DFT results

Formula, Space group, System, Functional, Remark, Result
vanadium chromium iron silicide VCrFeSi, F-43m, "(110) slab, 8.0 Å thick layer", r2SCAN, doubtful, work function Φ 4.63 eV
Ba-Sr-Ca compound Ba2Sr3Ca4, C2/m, -, vdW-DF3-opt1, -, average DOS within approximately ±0.2 eV of the Fermi level 1.401 states/eV per atom
BaYAgS2Se, Cmcm, "As substituting for Se, 1 in 6", M05, -, calculated width of the largest electronic gap close to E_F 1.607 eV
Sc-Ni-Cu compound Sc3NiCu2, Cmmm, -, PBEsol, -, bulk elastic modulus 105 GPa